DFT (r2SCAN) gives yttrium boride (YB6) (Pm-3m) a depth of absorption at 30.4 nm by TDDFT of 32.0 nm, a depth of absorption at 58.4 nm by TDDFT of 11.4 nm, a reflectance at 30.4 nm by TDDFT of 1.45 % and a reflectance at 58.4 nm by TDDFT of 12.2 %.